When LaY2MgCo (space group #123) is calculated with DFT (r2SCAN), the real part of the dielectric function at 633 nm is -5.4 and the imaginary part of the dielectric function at 633 nm is 14. When Ba3Sn2Ge4 (space group #12) is calculated with DFT (r2SCAN), the real part of the dielectric function at 633 nm is 13 and the imaginary part of the dielectric function at 633 nm is 18. We ran DFT (r2SCAN) on Nb3AlC (space group #63) and found that its real part of the dielectric function at 633 nm is 4.1 and its imaginary part of the dielectric function at 633 nm is 22. When YCu2Zn2 (space group I4/mmm) is calculated with DFT (r2SCAN), the real part of the dielectric function at 633 nm is -14 and the imaginary part of the dielectric function at 633 nm is 7.6. When Sr2TaIr4Ge3 (space group P-4m2) is calculated with DFT (r2SCAN), the real part of the dielectric function at 633 nm is 1.0 and the imaginary part of the dielectric function at 633 nm is 16. We ran r2SCAN+rVV10 on La4BCl4 (space group #12) and found that its real part of the dielectric function at 633 nm is 1.2 and its imaginary part of the dielectric function at 633 nm is 5.7. We ran DFT (r2SCAN) on Pt12Al3Sb (space group #123) and found that its real part of the dielectric function at 633 nm is 9.7 and its imaginary part of the dielectric function at 633 nm is 41. We ran DFT (r2SCAN) on MoPt2-type VNi2 and found that its real part of the dielectric function at 633 nm is 10 and its imaginary part of the dielectric function at 633 nm is 34. When Mg3Ag2Ga9 (space group #71) is calculated with DFT (r2SCAN), the real part of the dielectric function at 633 nm is -20 and the imaginary part of the dielectric function at 633 nm is 39. We ran DFT (r2SCAN) on Ba2Mg3Ga2 (space group #12) and found that its real part of the dielectric function at 633 nm is 4.4 and its imaginary part of the dielectric function at 633 nm is 19. We ran DFT (r2SCAN) on Ag4Zn (space group #139) and found that its real part of the dielectric function at 633 nm is -21 and its imaginary part of the dielectric function at 633 nm is 3.5. We ran DFT (r2SCAN) on Y4Pd6Pt7 (space group #229) and found that its real part of the dielectric function at 633 nm is 0.78 and its imaginary part of the dielectric function at 633 nm is 29. We ran DFT (r2SCAN) on Y2Pt9Sn (space group P4/mmm) and found that its real part of the dielectric function at 633 nm is 9.3 and its imaginary part of the dielectric function at 633 nm is 31. When Ta6NiRu (space group #200) is calculated with DFT (r2SCAN), the real part of the dielectric function at 633 nm is -3.3 and the imaginary part of the dielectric function at 633 nm is 40. When Ba2YSnO6 (space group Fm-3m) is calculated with DFT (r2SCAN), the real part of the dielectric function at 633 nm is 2.4 and the imaginary part of the dielectric function at 633 nm is 0.18. We ran DFT (r2SCAN) on Ti2MoZn (space group #123) and found that its real part of the dielectric function at 633 nm is 7.5 and its imaginary part of the dielectric function at 633 nm is 22.